Computed values

Within r2SCAN on HSE06 geometries, Ga on Si's site next to Ga on Si's site in alpha-quartz SiO2 (P3221) (charge -1, spin 1/2, about C1 symmetry, nucleus: Ga with 4 O at 1.77 to 1.92 Å, part of the defect, 1.92 Å from the atom with the most spin) (remark: the isotropic part lacks core polarization; in a test radical the isotropic part was over 25% off the all-electron value) is found to have an A_iso(⁶⁹Ga) of -74.3 MHz and a Ga-69 dipolar hyperfine constant A_dip (A∥ = A_iso + 2A_dip) of -1.86 MHz.

Within HSE06 hybrid DFT, a Sc–Hf defect pair (Sc_Al–Hf_Al) in wurtzite AlN (charge 0, spin 1/2, about C1 symmetry) is found to have a total spin-up minus spin-down population of the Al atoms of 0.16 electrons, a total spin-up minus spin-down population of the Hf atoms of 0.27 electrons, a total spin-up minus spin-down population of the N atoms of 0.26 electrons and a total spin-up minus spin-down population of the Sc atoms of 0.31 electrons.

Within r2SCAN+rVV10 on r2SCAN geometries, an interstitial Ni atom in organosilicate glass (SiCOH) with a single methyl group per Si (charge +1, mean over cells) (remark: not checked against measurements; the glass is a bond-switching model) is found to have a diffusion barrier for 10 Å of travel starting at the global-minimum site of 1.03 eV.

Within r2SCAN+rVV10, a single O atom on a freestanding 1H-MoS₂ monolayer with one S vacancy in the top surface (at the transition state for passing through) (remark: bonds of the sheet break open; the guest pulls one of the sheet's atoms from its place) is found to have a strain energy of the sheet of 3.97 eV and a net spin magnetisation of 2 μB.

Within r2SCAN+rVV10, C (#194) (graphitic structure, in shear on (10-10) along [-12-10], other stresses relaxed) (remark: past the first instability in r2SCAN+rVV10) is found to have a Cauchy shear stress τ under 35% shear deformation of 111.4 GPa and a Cauchy shear stress τ under 38.5% shear deformation of 109.7 GPa.

An interstitial K atom (Kᵢ) in tetragonal PbTiO₃ was studied in r2SCAN meta-GGA, where its dNN(K–O) at q = +1 equals 2.41 Å.

Within HISS, V_Si near the SiO₂/Si₀.₅Ge₀.₅(001) interface (Si₀.₅Ge₀.₅ pseudomorphic to Si) (0.9 Å into the Si0.5Ge0.5 from interface 1, at a site bonded to 1 Ge + 2 O + 1 Si) (remark: one site in one model; the defect moves or rebonds away from this site; not converged with the cell's size; the same calculation in HSE06 missed its lab check) is found to have an energy of the 0/-1 transition level relative to the valence-band edge of Si₀.₅Ge₀.₅ of 0.78 eV.

Within LAK with a full core hole on r2SCAN geometries, an O atom (neighbours Zn at 1.90 Å (which has 4 O), Ga at 1.97 Å (5 O), Zn at 2.02 Å (4 O), Zn at 2.24 Å (4 O)) in amorphous gallium zinc oxide with an atomic Ga:Zn ratio of 1:2 (defect-free, quenched sample 2, 1 eV broadening, energy scale calibrated to ZnO's measured peak) (remark: not checked against measurements; a learned potential made the glass) is found to have a peak absorption cross section at the oxygen K edge (1st peak out of 4) of 1.22 Mb, an O K-edge XAS intensity at the top of peak 2 of 4 (as a cross section) of 0.69 Mb, an O K-edge absorption cross section at the 3rd of 4 peaks of 0.47 Mb and a σ_abs at the 4th of 4 O K-edge maxima of 0.40 Mb.

In_Si defect near the interface between amorphous SiO₂ and the amorphous InGaZnO₄ beneath it (2.1 Å into the amorphous SiO2 from interface 1, at a site bonded to 4 O) was studied in HSE06 hybrid DFT (remark: one site in one model; includes a wider rearrangement of the stack; involves a charge at which the stack's own anions bond to each other; not converged with the cell's size; its depth differs with its charge; this method missed its lab check), where its +1/-1 trap level above the valence band edge of amorphous InGaZnO₄ equals 1.36 eV, its EC − Et (+1/-1, a-InGaZnO₄) equals 1.26 eV, its +1/-1 trap level above the valence band edge of amorphous SiO₂ equals 1.88 eV and its EC − Et (+1/-1, a-SiO₂) equals 5.59 eV.

Bi at an W site in a-Ta₄₀W₃₅Si₂₅ (mean over sites) was studied in PBEsol on r2SCAN geometries (remark: not checked against measurements; a learned potential made the glass; only 2 sites gave a value), where its site-substitution energy against elemental bulk Bi and W equals 2.67 eV.

A Zn atom (bonded to 4 O; to 5 O without the defect; 2.18 Å from the defect) at an O vacancy with two H 3.6 and 3.9 Å away (charge +2; as one H on metal and a hydroxyl; the missing O was bonded to 1 In and 3 Zn; the metals nearest to the vacant site are Zn at 1.7 Å, Zn at 2.2 Å, Zn at 2.2 Å, In at 2.5 Å and Zn at 3.0 Å) in amorphous oxide with a metal composition of In:Ga:Zn = 2:1:3 was studied in LAK on r2SCAN geometries (remark: such values missed their lab check; a learned potential made the glass), where its ⁶⁷Zn NMR quadrupolar coupling parameter C_Q equals -18.5 MHz.

a trivalent silicon defect bonded to three oxygen atoms near the interface of SiO₂ on the polar faces of 4H-SiC (4.6 Å into the amorphous SiO2 from interface 1, the Si face, (0001), of 4H-SiC against SiO2, total charge +1, reaction: Si-H → bare Si + H on a nearby anion) was studied in r2SCAN + harmonic transition-state theory (remark: one path at one site in one model; the products have a lower arrangement; only H's modes are counted; no tunnelling; the same calculation in HSE06 missed its lab check), where its KIE (kH/kD) of the reverse reaction at 125 °C equals 4.2 and its KIE (kH/kD) of the reverse reaction at 400 °C equals 2.4.

Within PBE0-D3(BJ)/SMD//B3LYP-D4 with no outer waters, the aqueous conversion of [HgBr(H2O)4]⁺ (distorted square pyramidal, singlet) to [HgBr(H2O)3]⁺ (tetrahedral, singlet) (balanced by liquid water) (remark: not checked against measurements) is found to have a change in standard Gibbs free energy at 25 °C of 0.1 kJ/mol.

A Ga atom (neighbours O at 1.81, 1.83, 1.89 and 1.92 Å; nearest metal Ga at 2.72 Å; 3.09 Å from the defect) at interstitial H (charge +1; as a hydroxyl; nearest metals Zn at 2.3 Å, Ga at 2.4 Å, Zn at 2.8 Å, Ga at 3.0 Å and Ga at 3.1 Å) in amorphous Ga-Zn oxide (Ga:Zn = 2:1) was studied in r2SCAN meta-GGA (remark: such values missed their lab check; a learned potential made the glass), where its nuclear quadrupole coupling constant C_Q of ⁷¹Ga equals -24.2 MHz and its asymmetry ηQ of the quadrupole coupling tensor equals 0.67.

GaSb (F-43m) (in uniaxial strain normal to (100), lateral lattice held) was studied in DFT (PBEsol), where its tensile Cauchy stress σ at a strain of 36% equals 12.7 GPa and its tensile Cauchy stress σ at a strain of 39% equals 12.4 GPa.

Al-terminated Ni₂Al₃(101̄1) with an adlayer of NO (1.21 nm² cell) was studied in RPBE//rev-vdW-DF2 (remark: not checked against measurements; the surface itself rearranges), where its integral adsorption energy per adsorbate at 9.9 nm⁻² (negative if bound) equals -2.49 eV and its integral adsorption energy per adsorbate at 10.8 nm⁻² (negative if bound) equals -2.30 eV.

A recoiling S atom in molybdenum sulfide (MoS₂) (2H polytype, bonded to 3 Mo, 150-atom cell at 0 K, at r2SCAN+rVV10's lattice, kicked along [-0.18 -0.82 1 0.12], 50° from pointing at a bonded neighbour, on a line that passes 0.8 Å from the Mo atom 3.9 Å ahead) was studied in r2SCAN molecular dynamics (remark: not checked against measurements), where its stored energy E_stored of the relaxed displacement damage from a primary knock-on atom of 24.8 eV equals 6.01 eV.

Within r2SCAN meta-GGA, a Ga atom (bonded to 5 O at 1.87 to 2.02 Å) in amorphous indium gallium oxide with an atomic In:Ga ratio of 1:1 (defect-free, quenched sample 8) (remark: such values missed their lab check; a learned potential made the glass) is found to have a nuclear quadrupole coupling constant C_Q of ⁷¹Ga of 15.5 MHz and an asymmetry ηQ of the quadrupole coupling tensor of 0.71.

A N–Ca defect pair (N_O–Ca_Zr) in baddeleyite (ZrO₂) (charge +1, at a 3-fold site of O, C1 symmetry) was studied in RPBE at r2SCAN's lattice, where its N–O bond length at the defect equals 1.266 Å.

Within HISS, C on Ge's site next to C on Ge's site in diamond-cubic Ge (Fd-3m) (net spin 1 μB at charge -1 and 0 μB at charge -2) (remark: the spin is unsure; the pair isn't bound at some charges; this method missed its lab check) is found to have a (2-/-) double acceptor level above the valence band of 0.89 eV and a (2-/-) double acceptor level below the conduction band of 0.18 eV.

Within DD-r2SCAN, Cd on Si's site in diamond cubic Si (Fd-3m) (net spin 2 μB at charge 0 and 1 μB at charge -1) (remark: the spin is unsure; such values missed their lab check) is found to have a Franck–Condon shift dFC in charge state 0, from the geometry of charge state -1 of 0.10 eV, a Huang–Rhys factor S for relaxation in charge state 0 from the geometry of charge state -1 of 5.6, an effective phonon energy ħΩ in charge state 0, along the 0/-1 configuration coordinate of 18 meV, a Franck–Condon shift dFC in charge state -1, from the geometry of charge state 0 of 0.13 eV, a Huang–Rhys factor S for relaxation in charge state -1 from the geometry of charge state 0 of 5.8 and an effective phonon energy ħΩ in charge state -1, along the 0/-1 configuration coordinate of 22 meV.

Randomly placed Si vacancies in cobalt silicide (Co₂Si) (#62) (3.1 per 100 lattice sites, or 9% of the Si sites, begun with parallel moments) was studied in DFT (PBEsol) (remark: any ferromagnetism of this host is weak, and may not be real), where its density of states at the Fermi level equals 0.99 states/(eV atom).

Within optB88-vdW//rev-vdW-DF2, CCHCHCHCC* → CCCHCHCC* + H* on Rh(100) (remark: the same calculation in rev-vdW-DF2 missed its lab check) is found to have a forward activation barrier from the adsorbed reactant of 0.66 eV.

Within harmonic transition-state theory on optB88-vdW//rev-vdW-DF2, RuF₅(ad) + Al(CH₃CH(CH₂)CH₃)2(ad) → RuF₄(ad) + Al(CH₃CH(CH₂)CH₃)2F(ad) on RuAl(100) (Al-terminated) (remark: the same calculation in rev-vdW-DF2 missed its lab check on barriers; a lower minimum lies just before the saddle; only an estimate, as no saddle converged) is found to have a log10 of the site-normalized forward rate constant in s⁻¹ at unit coverages, 200 °C of 11.3, a log10 of the site-normalized forward rate constant in s⁻¹ at unit coverages, 300 °C of 11.6 and a log10 of the site-normalized forward rate constant in s⁻¹ at unit coverages, 400 °C of 11.9.

I loss from adsorbed SiH₂I₂ to give SiH₂I* and I* on the Ni/Si termination of NiSi(111) after preadsorption of 2.6 PF₃/nm² (1.16 nm² cell) was studied in harmonic transition-state theory on r2SCAN+rVV10//rev-vdW-DF2 (remark: the same calculation in rev-vdW-DF2 missed its lab check on clean surfaces' barriers; it may split as it lands; the layer rearranges into a higher form than its reference, and a lower one may exist), where its log10(kf/s⁻¹) at 200 °C equals 6.4, its log10(kf/s⁻¹) at 300 °C equals 7.6 and its log10(kf/s⁻¹) at 400 °C equals 8.4.

Within HSE06 on r2SCAN+rVV10 geometries, wurtzite AlN with Sr on 4.17% of the cation sites and Hf on 4.17% of the cation sites (stress-free, one quasi-random Al44Sr2Hf2N48 cell, uniform polarization reversal through the layered hexagonal structure) (remark: not checked against measurements) is found to have a ferroelectric switching energy barrier of 235.0 meV per formula unit.

Within transition-state theory on rev-vdW-DF2//r2SCAN+rVV10, the reaction CoCp(CO)2 → Co(C5H5)(CO)* + CO (neutral ligand's displacement) on hydroxylated monoclinic HfO2(-111), with 2.3 terminal OH and 2.3 bridging OH per nm² (1.31 nm² cell) (remark: not checked against measurements; a spin crossing wasn't calculated; its electronic state is in doubt; the barrier may be largely the molecule's release from another site; the products lie above the transition state) is found to have a log10 of the reaction rate per free site in s⁻¹ from the gas at 1 Torr and 100 °C of -9.9, a log10 of the reaction rate per free site in s⁻¹ from the gas at 1 Torr and 200 °C of -7.7, a log10 of the reaction rate per free site in s⁻¹ from the gas at 1 Torr and 300 °C of -6.2, a log10 of the reaction rate per free site in s⁻¹ from the gas at 1 Torr and 400 °C of -5.1, a log10(k/s⁻¹) from the adsorbed state at 100 °C of -5.8 and a log10(k/s⁻¹) from the adsorbed state at 200 °C of -1.6.

Within r2SCAN+rVV10//rev-vdW-DF2, TaF* dissociation to Ta* + F* on F-precovered (8.6 nm⁻²) Al-terminated Al₃Ta(110) (1.4 nm² cell) (remark: the same calculation in rev-vdW-DF2 missed its lab check on clean surfaces' barriers; the barrier may be too high, as the path starts above the reactants' lowest state; the saddle has no imaginary mode on a rigid slab; the surface itself rearranges; the layer rearranges into a higher form than its reference, and a lower one may exist) is found to have a transition-state destabilization relative to the clean surface, both energies referenced to the gas (positive = less stable) of 1.55 eV.

Within HSE06//r2SCAN+rVV10, the removal of one surface atom as MgF2(g) on F-substituted hydroxylated MgO(111) (13.1 bridging OH/nm² before substitution, 13.1 OH/nm² replaced) (0.92 nm² cell) (remark: not checked against measurements; an upper bound) is found to have a removal energy of the most easily removed site found, with surface species providing any ligands of 6.22 eV.

MoO₂I₂* dissociation to MoO₂I* + I* on Si/Mo(321) with 5.4 Si atoms/nm² (1.11 nm² cell) was studied in rev-vdW-DF2 (remark: this method missed its lab check on clean surfaces' barriers), where its transition-state energy referenced to the vapour-phase reactant equals -4.22 eV and its transition-state destabilization relative to the clean surface, both energies referenced to the gas (positive = less stable) equals 2.66 eV.

Within r2SCAN meta-GGA, one added water molecule (whole or as two hydroxyls) in amorphous In-Ga-Zn oxide (In:Ga:Zn = 1:4:1) (mean over sites beside voids) (remark: a learned potential made the glass; not checked against measurements, and a related check on crystals missed) is found to have an energy of the hydroxyl pair with respect to the undissociated molecule of -0.27 eV.

perovskite BaTiO3 with 1 Zn for Ti and 2 Nb for Ti in 8 formula units (lowest arrangement found, stress-free, space group Cm, pseudocubic axes a ≤ b ≤ c, single domain at 0 K and fixed strain) was studied in DFT-LDA (remark: the same calculation in r2SCAN+rVV10 missed its lab check; the cell is polar, so this may be a frozen ferroelectric's response), where its smallest principal value of the zero-frequency dielectric tensor equals 70.4, its intermediate principal component of the diagonalized static dielectric tensor equals 97.9 and its static relative permittivity εr (maximum principal value) equals 102.